Calculated properties

Q: What does optB86b-vdW give for C15 MgZn2 (Fd-3m)?
A: The density of states within about 0.2 eV of the Fermi energy is 0.241 states/eV per atom.

Task: estimate the DFT-LDA result for KVBr5Cl (Imm2).
Answer: E_f -1.32 eV per atom

Task: estimate the DFT (PBEsol) result for ScAl4N5 (I-4m2) (-0.75% uniaxial strain along [100]).
Answer: energy difference ΔE with respect to the unstrained lattice 0.554 meV/atom and uniaxial stress σ (positive in tension) -2.034 GPa

Task: estimate the DFT (PBEsol) result for Fe3Mo3Pt2 (R32).
Answer: average volume per atom 13.5 Å³/atom